Crystal & Space group & Case & Method & Remark & Result & expt. \\
\hline
MgZnSiGeO6 & R3 & - & PBE & doubtful & hole mass (harmonic mean over directions) 2.648 m_e & - \\
zinc-blende gallium(III) arsenide & - & - & PET-MAD-S 1.6 (machine-learned potential) & - & bulk modulus 63 GPa & bulk modulus 75.5 GPa \\
La5O9Sc & Cm & - & PBEsol & - & mean electron effective mass 1.86 electron masses & - \\
Hg2La & P6/mmm & - & LDA & - & density of states within about 0.2 eV of the Fermi level 0.646 states/eV per atom; mean Fermi velocity 5.683 10⁵ m/s & - \\
α-BeCl2 & Ibam & - & HSE06@PBE & - & calculated band gap 7.91 eV & - \\
AlInNSb & P3m1 & - & MACE-MPA-0 (machine-learned potential) & - & lowest optical phonon at the zone centre (negative if imaginary) 69.13 cm⁻¹ & - \\
ZrNbGe4 & F222 & - & PET-MAD-S 1.6 (machine-learned potential) & without LO-TO splitting & highest zone-center phonon frequency 279 cm⁻¹ & - \\
TiSiO4 & Cmmm & - & PBE0 & - & calculated smallest direct gap 3.469 eV & - \\
CoMnS2 & R-3m & uniaxially strained by +2% along [0001], zero transverse strain & PBEsol & - & density of states within about 0.2 eV of the Fermi level 0.725 states/eV per atom; mean Fermi velocity 3.068 10⁵ m/s; spin polarisation near the Fermi level -49.47 %; largest spin moment on one atom 3.818 μB; energy relative to the unstrained cell 2.413 meV/atom; uniaxial stress, positive in tension 3.036 GPa & - \\
O8SiTiZr2 & Cmmm & - & PBE & - & calculated smallest direct gap 1.634 eV & - \\
hexagonal InNi2 & - & - & r2SCAN & - & formation energy -0.02 eV per atom & - \\
ordered Al0.5In0.5N & P3m1 & - & HSE06 & - & calculated smallest direct gap 2.068 eV & Al0.5In0.5N (alloy, wurtzite, P63mc): optical gap 2.56 eV (film, sputtered on sapphire, degenerate n-type 10^20-10^21 cm-3, Burstein-Moss shifted) \\